| formula | symmetry | case | theory | remark | result |
|---|---|---|---|---|---|
| NbPtTe4 | #10 | at p = 3 GPa | r²SCAN+D3(BJ) | - | DOS within ~0.2 eV of E_F 0.606 states/eV per atom |
| MoBr3 | P63/mcm | +1.6% biaxial strain in the (10-10) plane | PBE+D3(BJ) | - | DOS within ~0.2 eV of E_F 0.139 states/eV per atom; spin polarisation in the vicinity of the Fermi level 27.67 %; highest spin magnetic moment among all atomic sites 1.769 μ_B; strain energy E_s 2.286 meV/atom; average in-plane stress (σ_xx + σ_yy)/2 (tensile > 0) 0.885 GPa |
| Ba2Si3Ge | Imm2 | - | r²SCAN | - | DOS within ~0.2 eV of E_F 0.303 states/eV per atom |
| Nb2AlC MAX phase | - | at p = 12 GPa | GGA-PBEsol | - | DOS within ~0.2 eV of E_F 0.369 states/eV per atom |
| Pd2InAl3 | #42 | - | GGA-PBE | - | DOS within ~0.2 eV of E_F 0.404 states/eV per atom |
| B2 NbRu | Pm-3m | - | GGA-PBE | - | DOS within ~0.2 eV of E_F 1.628 states/eV per atom; Fermi-surface average of v_F 3.262 10⁵ m/s |
| Nb2SeTe3 | #156 | - | PBE+rVV10L | - | DOS within ~0.2 eV of E_F 1.056 states/eV per atom |
| Si5C3 | #6 | at p = 6 GPa | r²SCAN | - | DOS within ~0.2 eV of E_F 0.223 states/eV per atom |
| InTe | #194 | - | LDA | - | DOS within ~0.2 eV of E_F 0.341 states/eV per atom |
| LiAg2Ga | #225 | - | GGA-PBEsol | - | DOS within ~0.2 eV of E_F 0.267 states/eV per atom; Fermi-surface average of v_F 12.30 10⁵ m/s |
| RbAuTe2 | #194 | at the lattice parameters of RbYTe2 | GGA-PBEsol | - | DOS within ~0.2 eV of E_F 1.186 states/eV per atom |
| NbWGeSi3 | Cm | at 4 GPa | GGA-PBEsol | - | DOS within ~0.2 eV of E_F 0.255 states/eV per atom |
| NiAuSn8 | #21 | - | r²SCAN | - | DOS within ~0.2 eV of E_F 0.367 states/eV per atom |
| Cu2SnGeO4 | #164 | - | r²SCAN | - | DOS within ~0.2 eV of E_F 0.329 states/eV per atom |
| HfZrCrN3 | P3m1 | - | AM05 | not the ground state | DOS within ~0.2 eV of E_F 0.325 states/eV per atom; spin polarisation in the vicinity of the Fermi level -4.50 %; highest spin magnetic moment among all atomic sites 1.846 μ_B |
| WC-type TaN | - | ε_biax = +0.5% in the (0001) plane | r²SCAN | - | DOS within ~0.2 eV of E_F 0.034 states/eV per atom |